- (101)-oriented α-cristobalite SiO₂ with surface concentrations of 2.4 × 10¹⁴ OSi(CH3)3/cm² and 2.4 × 10¹⁴ OH/cm², C atom (in a molecule with no bond to the surface; bonded to 3 H and C) of intact adsorbed EtOH, adsorption density 0.61 nm⁻²: PBEsol ΔSCF on r2SCAN+rVV10 geometries (remark: not checked against measurements; one of several forms of this termination) core-level C 1s binding-energy shift (relative to C bonded to 3 H and C in gaseous EtOH) -0.96 eV
- clean Ru(0001) surface, C atom (in C3H9Si; bonded to 3 H and Si, and to Ru of the surface; one of 2 alike) of reacted SiMe3Cl (split into C3H9Si (on Ru) and Cl (on Ru)), adsorption density 0.99 nm⁻²: RPBE ΔSCF on r2SCAN+rVV10 geometries (remark: not checked against measurements; other products may be lower) core-level C 1s binding-energy shift (relative to C bonded to 3 H and Si in gaseous SiMe3Cl, after adding the adsorbate-free surface's work function) -1.60 eV
- 0.5 ML O(3-fold hollow)/Mo(110)-(2×1), C atom (in C6H15O3Si; bonded to 3 H and C; one of 3 alike) of reacted Si(OEt)4 (split into C6H15O3Si (on Mo and O) and C2H5O (on Mo)), adsorption density 0.89 nm⁻²: RPBE ΔSCF on r2SCAN+rVV10 geometries (remark: not checked against measurements; other products may be lower; the hole is probably overscreened in this small cell; a charge-transfer final state, so the main line may lie higher) core-level C 1s binding-energy shift (relative to C bonded to 3 H and C in gaseous Si(OEt)4, after adding the adsorbate-free surface's work function) 0.25 eV
- bare AlN(101̄0) surface, C atom (in C5H7O2; bonded to O and 2 C, and to N of the surface) of reacted acetylacetone (enol) (split into C5H7O2 (on Al and N) and H (on N)), adsorption density 1.08 nm⁻²: PBEsol ΔSCF on r2SCAN+rVV10 geometries (remark: not checked against measurements; other products may be lower) core-level C 1s binding-energy shift (relative to C bonded to O and 2 C in gaseous Hacac, 1.25, 1.43 and 1.50 Å from its heavy neighbours) -1.20 eV
- clean Si-Co-Si trilayer-terminated CoSi₂(111), C atom (bonded to 3 H and C) of intact adsorbed Pt(MeCp)Me3, adsorption density 0.91 nm⁻²: PBEsol ΔSCF on r2SCAN+rVV10 geometries (remark: not checked against measurements) core-level C 1s binding-energy shift (relative to C bonded to 3 H and C in gaseous Pt(MeCp)Me3, after adding the adsorbate-free surface's work function) -0.40 eV
- hydroxylated (1̄11) face of monoclinic-phase ZrO₂ bearing 4.5 bridging OH groups per square nanometer, C atom (in C7H11HfN; bonded to 3 H and N; one of 2 alike) of the adsorbed product of the step O-H* + O-Hf(C5H5)(NMe2)2* → (O)2Hf(C5H5)(NMe2)* + HNMe2 (earlier: HfCp(NMe2)3 binds at O-H and loses NMe2 as HNMe2), adsorption density 0.75 nm⁻²: HSE06 ΔSCF on r2SCAN+rVV10 geometries (remark: not checked against measurements; the product may have lower forms) core-level C 1s binding-energy shift (relative to C bonded to 3 H and N in gaseous HfCp(NMe2)3) -0.52 eV
- bare Cu(111), C atom (in C4H13AlN; bonded to 3 H and N; one of 2 alike) of reacted AlH3(NEtMe2) (split into C4H13AlN (on Cu) and H (on Cu)), coverage 1.14 per nm²: PBEsol ΔSCF on r2SCAN+rVV10 geometries (remark: not checked against measurements; other products may be lower; the hole is probably overscreened in this small cell) core-level C 1s binding-energy shift (relative to C bonded to 3 H and N in gaseous AlH3(NEtMe2), after adding the adsorbate-free surface's work function) -0.50 eV
- silicon (100) surface in the 2×1 reconstruction with one hydrogen atom bonded to each dimer atom, C atom (in C10H10Ni; bonded to H, 2 C and Ni; one of 8 alike) of reacted NiCp2 (inserted into a surface Si-Si bond), adsorption density 0.85 nm⁻²: r2SCAN ΔSCF on r2SCAN+rVV10 geometries (remark: not checked against measurements; other products may be lower) core-level C 1s binding-energy shift (relative to C bonded to 4 H in gaseous CH4) -1.61 eV, initial-state part of the C 1s shift (relative to C bonded to 4 H in gaseous CH4) 1.25 eV, final-state (screening) part of the C 1s shift (relative to C bonded to 4 H in gaseous CH4) -2.86 eV